r²SCAN+rVV10 run on V_O at the 180° (010) domain wall in orthorhombic Pca2_1 HfO2, locally Pbca, tetragonal mode reversed, no shift of the polar layers, q = +2, 3-coordinate O site, defect at (0.25, 0.75, 0.25) in the nonpolar parent cell, 53 Å² of wall per defect (remark: not checked against measurements; uncorrected for its images' field, which can attract the wall) finished: energy of attraction between the defect and the domain wall (negative if they repel) = -0.002 eV, energy difference between the two domains (absolute value) = 0.000 eV
DFT-r2SCAN run on W (space group Im-3m, #229), Al_{W} (remark: the same calculation in PBEsol missed its lab check) finished: diagonal component of the isotropic elastic dipole tensor, P11 = P22 = P33 (positive for lattice expansion) = -2.8 eV
rev-vdW-DF2//r²SCAN+rVV10 run on initially bare Al(110), after adsorbing 17.8 Cl per nm², reaction 1/2 Cl2(g) → Cl(surface), 0.90 nm² cell (remark: r2SCAN+rVV10 missed its lab check; a rebuilt layer, which a real surface needn't reach) finished: ΔEr averaged over coverage from 0 to this value = -2.20 eV, ΔEr averaged over the coverage interval starting at 13.3 nm⁻² and ending at this coverage = -2.08 eV
r²SCAN-D4/SMD//B3LYP-D4 run on aqueous-phase Si-N cleavage by HF + H3PO4 in Si(NH2)2F-NHSiH3 (SiN cluster model), 1 M pre-complexed etchant, +3 explicit H2O, associative route (remark: this method missed its lab check; in ωB97M-V/SMD it lies below a neighboring minimum, so is no barrier from that side) finished: ΔG(separated reactants → TS2) at 25 °C (H transfer) = -67.9 kJ/mol
transition-state theory on HSE06-D3(BJ)//r²SCAN+rVV10 run on amorphous Si3N4 with 4.3 NH2 and 4.3 NH per nm², HfCl4 adsorbed on a full inhibitor layer of 1,2-ethanedithiol (bound by ethanedithiol + NH2* → C2H5S2* + NH3; 3.4 per nm²), 1.16 nm² cell, gas at 10 Pa (remark: not checked against measurements; one patch of a glass that a learned potential made; the reference layer relaxed to a lower form; the slab has a lower form; with estimated vibrations) finished: log10 of the equilibrium fractional coverage by the intact molecule at 250 °C, ignoring reactions = -1.4
r²SCAN+rVV10 on r²SCAN geometries run on amorphous Zr2Al2O7 with one added Li atom, most stable site in each amorphous cell, cell-averaged (remark: not checked against measurements; a learned potential made the glass; charge or spin leaves the guest in some cells) finished: (+/0) thermodynamic transition level above the valence band edge = 3.54 eV
RPBE//rev-vdW-DF2 run on TaI4 adsorbed on Al-terminated Al3Ta(110) (remark: the same calculation in rev-vdW-DF2 missed its lab check on binding energies) finished: free energy of adsorption with harmonic vibrational contributions at 200 °C and 10 Pa = -0.52 eV, free energy of adsorption with harmonic vibrational contributions at 300 °C and 10 Pa = -0.23 eV, free energy of adsorption with harmonic vibrational contributions at 400 °C and 10 Pa = 0.05 eV
HSE06 on r²SCAN geometries run on amorphous In-Ga-Zn oxide (In:Ga:Zn = 2:2:1), In atom (bonded to 6 O; 2.64 Å from the defect) at interstitial H (charge -1; as H on metal; nearest metals Ga at 1.5 Å, Ga at 2.5 Å, In at 2.6 Å, In at 3.0 Å and In at 3.1 Å) (remark: such values missed their lab check, which had only other elements; a learned potential made the glass; usually not the lowest form at this charge; includes a lasting rearrangement of the glass; the sign means little, as η is near 1) finished: ¹¹⁵In quadrupolar coupling constant C_Q = -164 MHz
DFT-PBEsol run on InGaZnO4 (space group P2/m, #10), migration of the Fe interstitial, with its cations ordered, path: the lowest for long-range travel along one line, charge +3 (remark: the supercell may bias an open shell's anisotropy; not checked against measurements) finished: ∂Em/∂ε_biax in the (001) plane, tensile strain positive = -38 meV/%, dE_m/dε (uniaxial stress ∥ [100], tensile ε > 0) = -40 meV/%
DFT-r2SCAN run on Rh (space group Fm-3m, #225), one bromine atom captured by a single vacancy, Br coordinated by 12 Rh, vacancy formation energy included, Br referenced to gas-phase Br2 (remark: not checked against measurements) finished: energy of solution ΔE_sol (ZPE not included) = 2.89 eV, ZPE-corrected solution energy = 2.89 eV
optB88-vdW//r²SCAN+rVV10 run on a-Al2O3 (7.2 OH/nm²), reaction O-H* + HfCp2Me2 → O-Hf(C5H5)2Me* + CH4 (HfCp2Me2 = bis(cyclopentadienyl)dimethylhafnium), supercell area of 1.11 nm² (remark: not checked against measurements; one patch of a glass that a learned potential made; the slab has a lower form) finished: reaction energy from the separated reactants to the adsorbed products = -2.95 eV, ΔE_rxn (separated reactants → separated products) = -2.69 eV, ΔE_des (gaseous product) = 0.25 eV
DFT-HSE06 run on hexagonal La2O3 (space group P-3m1, #164), Si_{i}, at the global minimum of its migration energy profile (remark: a rival form or path lies close; not checked against measurements) finished: lowest principal elastic dipole moment at charge 0 (positive sign: defect expands the lattice) = 16.5 eV, intermediate eigenvalue of the elastic dipole tensor in charge state 0 (positive for lattice expansion) = 21.1 eV, largest eigenvalue of the defect force-dipole tensor at charge 0 (positive when the defect expands the lattice) = 28.6 eV
a mean-field microkinetic model on RPBE//rev-vdW-DF2 (worse than guessing on published processes) run on thermal ALD of NiSi2 on Si-terminated NiSi2(111) from Ni(Me-amd)2, then SiH2I2, doses: 10 Pa for 2 s then 100 Pa for 10 s, with 5 s purges, Me-amd: N,N'-dimethylacetamidinate (remark: this model missed its lab check; growth from the precursor alone may be false; the precursor already loosens a ligand as it lands; the model has no sink for the precursor's carbon, so any that stays limits growth; saturation is unsure, as dense layers rebuild the surface; unlimited, CVD-like growth from an endless supply of gas, off the film's composition, with solid C favoured) finished: net Ni growth per cycle at 400 °C = 1.2 atoms/nm², net Si growth per cycle at 400 °C = 0.00 atoms/nm²
ωB97M-V/SMD//B3LYP-D4 run on the first transition state in the aqueous cleavage of the Al-N bond of Al(OH)2(H2O)-NHAl(OH)2(H2O) (a cluster model of AlN) by HCl, 3 further explicit waters, etchant at 1 mol/L, its parts already together, a path on which the metal first binds the new group; at this point: Al-Cl forms finished: Al–N(leaving group) Wiberg bond index = 0.45, IAO charge on the central Al atom = 1.46 e, IAO partial charge of the leaving nitrogen atom = -1.05 e, Wiberg bond index of the forming Al–Cl bond = 0.29
HISS run on SiO2 on a Si(001) substrate (model #3), Si dangling bond (backed by three Si, a centre of the Pb family) with added NH2 near the interface, at a depth of 0.9 Å in the Si from interface 1 (remark: one site in one model; the site was built around H, so may be tight; a lower structure may be missing; not checked against measurements) finished: BE relative to a free NH2 radical (positive = bound), charge state 0 initial and final = 3.78 eV, binding energy (positive if bound) relative to a free NH2 radical (Fermi level at the VBM of Si) = 3.71 eV, binding energy (positive if bound) relative to a free NH2 radical (Fermi level at mid-gap of Si) = 3.78 eV, binding energy (positive if bound) relative to a free NH2 radical (Fermi level at the CBM of Si) = 3.57 eV
HSE06 ΔSCF on r²SCAN geometries run on non-crystalline In–Ga–Zn oxide with [In]:[Ga]:[Zn] = 2:1:3, metal with a share of the trapped electrons at interstitial H (charge -1; with two electrons trapped on metals) (remark: not checked against measurements; a learned potential made the glass; some sites may ionize in a larger cell; most sites include a lasting rearrangement of the glass; most sites are probably less stable than at charge +1) finished: In 3d binding energy shift scatter (1σ, 6 sites where the selected atom is In) = 0.39 eV